DFT results

Compound; Space group; System; Method; Result
Ni21In2P6; Fm-3m; -; DFT (r2SCAN); E_f -0.4 eV/atom
ScNiZn; Cmcm; (021) surface, no spin; r2SCAN+rVV10; surface energy σ 1.9 J m-2
LiSc2Au3; P4/mmm, No. 123; -; DFT (r2SCAN); magnetization M 0.0 μ_B/atom
RbFeBP2O8(OH); P21/c; -; r2SCAN+U; "calculated density 3.19 g/cm3; energy above the lowest-energy combination of other phases -13 meV atom⁻¹"